Calculated properties

ScInAl, (11-20)-oriented film, about 14 Å thick
functional: optB88-vdW
calculated band gap Eg: 0.00 eV

AlB2-type niobium diboride in #191, gold substitutional on niobium, 1 in 8
functional: HSE06
remark: doubtful: it includes the strain energy of another functional's geometry
substitution energy: 6.03 eV

Mo2Rh5Co in Amm2, neutral Mo vacancy (site 2 of 2), 32-atom cell, from the pure elements
functional: optPBE-vdW
remark: doubtful: it includes the strain energy of another functional's geometry
defect formation enthalpy ΔHf: 2.30 eV

CsRbMnI6 in #216
functional: PBEsol+U+SOC
remark: doubtful: it includes the strain energy of another functional's geometry
mixing energy relative to Rb2MnI6 and Cs2MnI6 in the Fm-3m structure: 0.230 meV atom⁻¹

SnSi3C in #160, neutral missing silicon atom (site 6 of 6), 40-atom cell, from the pure elements
functional: r2SCAN+SOC
defect formation enthalpy ΔHf: -0.62 eV

PdNb2Se6 in #12, neutral missing selenium atom (site 2 of 3), 27-atom cell
functional: rVV10
DOS within ~0.4 eV of EF: 0.299 states/eV per atom

YTiNbIr2 in I-4m2
functional: r2SCAN+SOC
DOS within ~0.4 eV of EF: 0.636 states/eV per atom

SrBiAsO5 in #2, nitrogen substitutional on oxygen (site 5 of 5), 1 in 30
functional: r2SCAN
total magnetization of the cell: 1 Bohr magnetons
maximum atom-resolved spin moment: 0.532 Bohr magnetons

CuSnBiTe3(010) in #11, 8.5 Å film
functional: sX-LDA
remark: doubtful: this k-mesh is coarse for a metal
VBM depth below vacuum: 5.37 eV

Hf3Mn2Ag(110) in #123, 8.8 Å film
functional: WC
DOS within ~0.2 eV of EF: 1.022 states/eV per atom
spin polarization near EF: -41.24 %
maximum atom-resolved spin moment: 1.837 Bohr magnetons

TaW2SnS8 in #8, freestanding sheet, 1 layer
functional: rVV10
heat of formation: -0.64 eV atom⁻¹

MgRuCoSi(110) in #216, 8.2 Å film
functional: r2SCAN
average nearest-neighbor distance: 2.436 Å
vertical distance between the film's topmost and bottommost nuclei: 7.304 Å
separation of the closest pair of atoms: 2.378 Å

gallium monosulfide (GaS) in #166, molybdenum substitutional on gallium, 1 in 14
functional: r2SCAN+D3(BJ)
total magnetization of the cell: 1 Bohr magnetons
maximum atom-resolved spin moment: 0.677 Bohr magnetons

HfPd4Zn5(110) in #123, 6.5 Å film
functional: r2SCAN
remark: doubtful
DOS within ~0.2 eV of EF: 0.383 states/eV per atom

Mg2Rh5ZnB2 in P4/mbm, Ag substituting for Mg, 1 in 8
functional: HSE06
DOS within ~0.4 eV of EF: 0.252 states/eV per atom

Ba4Sr3CaTe8 in #166
functional: HSE06
calculated band gap Eg: 2.33 eV

silicon dioxide (SiO2) in #9
functional: HSE06
calculated width of the largest electronic gap close to EF: 7.423 eV
calculated E_LUMO − E_HOMO: 7.423 eV
experimental value: SiO2 (amorphous, fused silica): band gap = 9.0 eV (298 K)

orthorhombic perovskite NaOsO3(100), 10.7 Å film
functional: MACE-MPA-0 (machine-learned potential)
surface energy per unit area: 1.04 J m-2

Sn6GeO8 in #186, neutral missing oxygen atom (site 4 of 4), 30-atom cell, from the pure elements
functional: r2SCAN
defect formation enthalpy ΔHf: 3.68 eV

MgV2P2O10 in #12
functional: TASK
maximum atom-resolved spin moment: 1.162 Bohr magnetons

Sc2N(001) in #141, 7.1 Å film
functional: SCAN+rVV10
DOS within ~0.2 eV of EF: 1.191 states/eV per atom

B2 CoFe in #221, germanium substitutional on cobalt, 1 in 16
functional: BEEF-vdW
remark: doubtful: it includes the strain energy of another functional's geometry
substitution energy: 0.55 eV

Cs2HgSnTe4 in I-42m, (100) surface, 9.0 Å film
functional: HSE06
calculated direct gap Eg,dir: 2.066 eV

wolframite-type InVO4 in P2/c, Er substituting for In, 1 in 4
functional: r2SCAN
total magnetization of the cell: 3 Bohr magnetons
maximum atom-resolved spin moment: 2.926 Bohr magnetons

BaSrGeO4 in #11
functional: HSEsol
calculated width of the largest electronic gap close to EF: 5.339 eV
calculated E_LUMO − E_HOMO: 5.339 eV

Ru5Ni(10-10) in #155, 8.0 Å film
functional: HSE06
calculated band gap Eg: 0.00 eV

Sc5AgS8 in #216
functional: PBEsol
heat of formation: -1.74 eV atom⁻¹

SrCaCr2O8 in #119
functional: PBEsol
Voigt–Reuss–Hill shear modulus: 24.35 GPa
VRH Young's modulus: 65.42 GPa
elastic tensor component C11: 128.0 GPa
elastic tensor component C12: 19.02 GPa
elastic tensor component C13: 41.80 GPa

Mn2AlSi(110) in #123, 6.1 Å film
functional: HISS
vacuum work function: 4.40 eV

LaCuS2(11-20) in #156, 8.1 Å film
functional: MACE-MPA-0 (machine-learned potential)
surface energy per unit area: 0.48 J m-2

palladium (Pd), (311) facet, 10.5 Å film
functional: HISS
remark: doubtful: it includes the strain energy of another functional's geometry
surface energy per unit area: 1.48 J m-2
experimental value: Pd (fcc, Fm-3m): mean surface energy = 2.1 J/m²

TeSO4 in Cc, Cl substituting for O (site 2 of 4), 1 in 16
functional: r2SCAN+rVV10
total magnetization of the cell: 1 Bohr magnetons
maximum atom-resolved spin moment: 0.181 Bohr magnetons